DFT results

r²SCAN gives a H interstitial (H_{i}) in Ti2AlN (space group P63/mmc) (another low site, H next to 3 Ti and 3 Al and 1 N, 2.03 Å from the nearest ideal Ti site) (remark: rough, from a coarse k-mesh) a relaxation volume ΔV_rel of -0.1 Å³. PBE0-D3(BJ)//ωB97X-D3(BJ) predicts that the Mo(CO)5⁻ + H dissociation channel of electron attachment to an isolated MoH(CO)5 molecule (remark: not checked against measurements) has a thermochemical threshold at 0 K of -0.51 eV. PBEsol + non-self-consistent spin-orbit coupling on rescaled r²SCAN geometries gives a freestanding 1.19-nm-thick (101)-oriented thin film of tungsten disilicide (space group I4/mmm) (12 atomic layers, both faces Si-terminated and cut 0.99 Å above the next W layer, 300 K, current along [010]) (remark: not checked against measurements) a ballistic Landauer conductance per width of 8.09 G₀/nm, a ballistic electrical conductance divided by cross-section area of 0.528 ×10¹⁵ S/m², a ballistic conductance per area normalized to the bulk value of 4.03 and a σ/σ_bulk in the constant relaxation time approximation with τ = τ_bulk of 2.24. PBE0-D3(BJ) predicts that the gas-phase reaction In(tBu)3 → InH(tBu)2 + Me2C=CH2 (remark: not checked against measurements) has a reaction enthalpy at 298 K of 78.4 kJ/mol and a reaction entropy at a temperature of 298 K and a pressure of 1 bar of 192 J/(mol K). In experiments on AlN (P63mc), the defect level below the conduction band is 250 meV (for Si, donor ionization energy) and the defect level below the conduction band is 250 meV (for Si, donor). HISS predicts that N-site Si (SiN) in wurtzite aluminum nitride (net spin 2 μB at charge +1 and 1 μB at charge 0) (remark: this method missed its lab check) has an E(0/+1) - E_VBM of 2.72 eV and a donor ionization energy (0/+1) of 3.90 eV. r²SCAN-D4//ωB97X-D3(BJ) gives the TiOI⁺ + I + 2e⁻ channel in electron ionization of gaseous TiOI2 (remark: not checked against measurements; includes a large, rough spin-orbit shift) a thermochemical threshold at 0 K of 10.92 eV. RPBE//r²SCAN+rVV10 predicts that the reaction Pt(MeCp)Me3 → Pt(MeCp)Me2* + Me* (dissociative adsorption) on Ru(0001) clean surface (1.01 nm² cell) (remark: not checked against measurements) has an E_ads of the unreacted molecule (negative = bound) of 0.57 eV and an energy of reaction from isolated reactants to product, at the best site identified of -0.41 eV. ωB97X-D3(BJ) gives gaseous MoF4(NH2)⁻ (triplet, anion of: amidotetrafluoromolybdenum) a largest fluorine–molybdenum–nitrogen bond angle of 118 °. r²SCAN on r²SCAN+rVV10 geometries predicts that 2H-WSe2 (P63/mmc) with 6.25% of the Se atoms replaced by N (2.0×10²¹ cm⁻³) (bulk layered crystal, periodic array of neutral dopants, at the undoped r2SCAN+rVV10 lattice, no spin-orbit coupling) (remark: not checked against measurements; its carriers are neither clearly free nor bound) has a dopant-induced shift of the lowest CBM sublevel of 0.097 eV, a CB-edge spectral weight in the lowest split level of 43 %, a conduction band edge shift ΔE_c on doping (second-lowest split level) of 0.272 eV, an unfolding weight of the second CBM sublevel in order of increasing energy of 19 %, a 3rd-lowest CBM sublevel shift (doped minus undoped) of 0.367 eV and a spectral weight of the third-lowest level into which the conduction band edge splits of 14 %. r²SCAN + defect scattering theory predicts that Ti on Cu's site in CuAl2 (space group I4/mcm) (remark: not checked against measurements) has an average residual resistivity per at.% over crystal directions, dilute limit of 14.8 μΩ cm per at.%, a dilute-limit defect resistivity per at.% for current along a of 15.3 μΩ cm per at.% and a c-axis residual resistivity per atomic percent in the dilute limit of 14.0 μΩ cm per at.%. PBEsol ΔSCF on r²SCAN+rVV10 geometries gives an O atom (in ClMoO2; bonded to Mo, and to In of the surface; one of 2 alike) of the adsorbed product of the step MoO2Cl2 → MoO2Cl* + Cl* on bare InP(110) surface (coverage 0.68 per nm²) (remark: not checked against measurements; the product may have lower forms; less sure, as electrons probably drifted into a level that the hole pulls down) a ΔBE(O 1s) vs. O bonded to Mo in MoO2Cl2(g) of -2.47 eV. ωB97M-V//ωB97X-D3(BJ) gives the electron-attachment-induced cleavage of vapor-phase SiBr2I into neutral SiBrI and the atomic bromine anion (remark: not checked against measurements) a thermochemical threshold at 0 K of -1.17 eV. r²SCAN predicts that interstitial Al in Al5W (space group P6322) (remark: not checked against measurements) has an effective energy of formation of the defect at 300 °C, stoichiometric crystal of 4.70 eV. r²SCAN with semicore states predicts that a Ga atom (bonded to 5 O at 1.85 to 2.02 Å) in In-Ga-Zn oxide (amorphous, 2:1:2 metal atomic ratio) (defect-free, quenched sample 3) (remark: such values missed their lab check; a learned potential made the glass; the sign means little, as η is near 1) has a quadrupole interaction constant C_Q of the ⁷¹Ga nucleus of -12.0 MHz. HSE06 on r²SCAN geometries predicts that an O atom (bonded to 1 Ga and 3 Zn; 3.08 Å from the defect) at interstitial H (charge -1; as H on metal; nearest metals Zn at 1.6 Å, Zn at 1.8 Å, Zn at 2.8 Å, Zn at 3.2 Å and Ga at 3.3 Å) in gallium zinc oxide (amorphous, 1 Ga per 2 Zn) (remark: such values missed their lab check; a learned potential made the glass; usually not the lowest form at this charge; includes a lasting rearrangement of the glass) has a ¹⁷O NMR quadrupolar coupling parameter C_Q of -3.27 MHz. CCSD(T)//PBE0-D3(BJ) predicts that the gas-phase reaction Pb(OEt)2 → Pb(OH)(OEt) + C2H4 (remark: not checked against measurements) has a reaction enthalpy at 298 K of 49.8 kJ/mol.